Simulation summary

* MgSnBi2 in I-42d, #122, neutral vacancy on the magnesium sublattice (VMg): r²SCAN+rVV10 vacancy-induced Δμ_tot 0.00 Bohr magnetons
* Sc3SnC in Pm-3m: r²SCAN volume per atom 18.5 A^3/atom
* MgInCrO4 in Imma: r²SCAN highest magnetic moment on any atom 2.45 Bohr magnetons, magnetic polarization J 0.00 T, magnetic energy difference ΔE = E_other − E_FM (lowest-energy other order) -11 meV per magnetic atom
* BiIn3Te4 in I4/mmm, #139: r²SCAN+rVV10 E_form -0.32 eV per atom
* HoBiS3 in R3c, #161: r²SCAN+rVV10 mass density 6.04 g/cm^3, energy relative to competing phases 45 meV/atom
* Y2Zr3Si4 in P41212, #92, (101) slab: r²SCAN+rVV10 γ_surf 1.91 J m⁻²
* C11b Hf2Cu, (001) slab: r²SCAN γ_surf 1.89 J m⁻²
* Zr3GaC2 in P63/mmc, #194, rich: C: GGA-PBEsol surface formation energy of the most favourable termination of the easiest face at the C-rich extreme 1.66 J m⁻², work function of the most stable termination of the lowest-energy surface in the C-rich limit 4.50 eV